PBEsol on HSE06 geometries predicts that a C–Mg defect pair (C_Si–Mg_Si) in 4H-carborundum (4H polytype, charge +1, spin 3/2, on the hexagonal site of Si and the quasi-cubic site of Si, about Cs symmetry, nucleus: C with 3 Si at 1.85 to 1.86 Å and 1 Mg at 2.13 Å, 3.15 Å from the atom with the most spin, mean of 2 alike) has an isotropic ¹³C hyperfine coupling a of 8.55 MHz, an axial ¹³C hyperfine coupling b (A∥ = a + 2b) of 9.78 MHz and a net spin on the atom (in its Voronoi cell) of 0.331 electrons.

PBEsol on HSE06 geometries gives W on C's site in C in Fd-3m (charge 0, spin 1, about Td symmetry, nucleus: C with 4 C at 1.53 to 1.55 Å, 4.38 Å from the atom with the most spin, mean of 12 alike) an isotropic ¹³C hyperfine coupling a of 1.46 MHz, an axial ¹³C hyperfine coupling b (A∥ = a + 2b) of 0.22 MHz and a net spin on the atom (in its Voronoi cell) of 0.001 electrons.